Simulation summary

trigonal MgHg<sub>2</sub>N<sub>2</sub> (magnesium mercury nitride) (space group P-3m1) was studied in DFT (PBE), where its density equals 10.26 g/cm³, its mean distance to the nearest neighbour equals 2.323 Å, its lattice constant a equals 3.434 Å, its lattice constant c equals 7.191 Å and its mean distance from the Hg site to its 3 nearest neighbours equals 2.384 Å.
zinc-blende cadmium oxide (+2% biaxial strain in the (110) plane, other dimensions held) was studied in MACE-MPA-0 (machine-learned potential), where its energy relative to the unstrained cell equals 8.030 meV/atom and its mean in-plane stress, positive in tension equals 3.627 GPa.